First-principles data

## CuScO3 (Pnma, #62), neutral O vacancy (V_O)
r2SCAN results
change of the net moment by a vacancy: 0.00 μB

## (100)-oriented Ag3TaTe4 surface (P-43m, #215)
r2SCAN results
surface energy: 0.29 J/m²

## Hf3TaNi4GaSn3 (P-42m, #111)
r2SCAN results
volume: 17.9 Å³ per atom

## NbBe3 (P6_3/mmc, #194)
r2SCAN results
net moment: 0.00 μB per atom

## GdBO3 (R-3c, #167)
r2SCAN results
energy of formation: -3.27 eV per atom

## LaTaO4 (Pbcn, #60)
r2SCAN results
net moment: 0.00 μB per atom

## LiSr4AsTe2Se (P6_3/mmc, #194), neutral Se vacancy (V_Se), at the Se-rich extreme
r2SCAN+rVV10 results
defect formation energy: 5.24 eV

## Y2BeB2O7 (P-421m)
r2SCAN results
net moment: 0.00 μB per atom

## ZnSeO4 (Pnma, #62)
r2SCAN+rVV10 results
hole self-trapping energy: 0.53 eV
depth of the self-trapped hole's level: 1.85 eV

## Zr2Ru4PbSn (P4/mmm, #123)
r2SCAN results
bulk modulus: 201 GPa

## Sb2O3 (Pnma, #62)
HSE06+D3 results
net moment: 0.00 μB per atom

## Rb3Sc8S12 (P2/m)
r2SCAN+rVV10 results
shear modulus: 32 GPa
Young's modulus: 81 GPa

## Ta3W2Sn (P4/nmm, #129)
r2SCAN+rVV10 results
volume: 17.9 Å³ per atom

## (11-20)-oriented GaAl3O6 surface (R3, #146)
r2SCAN results
remark: a learned potential puts a cut that couldn't be used 0.50 J/m² lower
semilocal ionisation energy: 8.64 eV
semilocal electron affinity: 2.87 eV

## Tl2WO6 (P321, #150)
r2SCAN+rVV10 results
remark: no self-trapped carrier was found
electron self-trapping energy: 0.00 eV

## Bi2CdO6 (P321, #150)
HSE06 results
theoretical least direct gap: 0.96 eV

## BeS (R3m, #160)
r2SCAN results
net moment: 0.00 μB per atom

## K4Pd3Se2 (P-3m1)
HSE06 results
theoretical band gap: 0.49 eV

## SnB6 (P3m1, #156)
r2SCAN results
volume: 11.4 Å³ per atom

## Li2ThN2 (P-3m1, #164), neutral N vacancy (V_N), at the N-rich extreme
r2SCAN+D4 results
defect formation energy: 4.55 eV

## CaVO2 (I41/amd)
r2SCAN+U results
volume: 11.8 Å³ per atom

## (100)-oriented Ni6GeB2 surface (Immm, #71), nonmagnetic calculation
r2SCAN results
work function: 4.50 eV

## Ta3MoS8 (Cm, #8)
r2SCAN+rVV10 results
largest atomic moment: 0.32 μB
magnetisation: 0.00 T
size of the spin polarisation at Fermi level: 0.00 %
lead of parallel spins over the best other order: -33 meV per magnetic atom

## Zr5CN4 (R-3m, #166), isolated Cu impurity
LDA results
heat of solution of Cu: 2.60 eV
heat of solution of Cu at saturation: 2.69 eV
change of volume by one atom of Cu: 10.3 Å³
excess of the heat at saturation over that from the element: 0.09 eV